Calculated properties

We ran RPBE against the same structure relaxed again on anatase-type ZrO<sub>2</sub> (compare: structure) and found that its E − E<sub>ref</sub> (RPBE, ref: lower-energy structure in the trial report) is -31 meV per atom. We ran RPBE against the same structure relaxed again on Ca3WO6 (P21/c) (compare: structure) and found that its E − E<sub>ref</sub> (RPBE, ref: lower-energy structure in the trial report) is 35 meV per atom. We ran RPBE against the same structure relaxed again on Al<sub>2</sub>Y (I4<sub>1</sub>/amd, tetragonal) (compare: structure) and found that its E − E<sub>ref</sub> (RPBE, ref: lower-energy structure in the trial report) is 116 meV per atom. When Gd2Ge2O7 (Fd-3m) (compare: structure) is calculated with RPBE against the same structure relaxed again, the E − E<sub>ref</sub> (RPBE, ref: lower-energy structure in the trial report) is 63 meV per atom.